Task: estimate the Stillinger-Weber (force field) result for Zn$_{2}$HgCd$_{3}$Te$_{6}$ in P3m1.
Answer: bulk modulus B$_{0}$ 47 GPa

Q: What does PW91 give for cubic SrVO3 in Pm-3m?
A: The magnetization M is 0.00 Bohr magnetons per atom.

Task: estimate the PBEsol result for L12 titanium trialuminide.
Answer: volume per atom 15.4 Å^3/atom

Q: What does PBE+U give for Sr2FeAlO5 in Ima2?
A: The highest spin magnetic moment among all atomic sites is 4.220 Bohr magnetons.

Q: What does r2SCAN+rVV10 give for HgMgSe2 in R3m (remark: doubtful: it includes the strain energy of another functional's geometry)?
A: The energy relative to the P3m1 phase is 3.27 meV per atom.

Q: What does HSE03 give for alpha-vanadium pentoxide in Pmmn (at 2 GPa)?
A: The calculated bandgap energy is 2.88 eV.
When V2O5 (Pmmn) at ambient pressure is measured, the band gap is 2.2 eV (indirect).

Q: What does LDA give for SnNiAg$_{2}$ in P4/nmm?
A: The calculated bandgap energy is 0.00 eV.

Task: estimate the LDA result for MgI$_{2}$ (magnesium iodide) in R$\bar{3}$m.
Answer: lowest q = 0 optical phonon frequency ν$_{opt}$ (minus sign if imaginary) 66.05 1/cm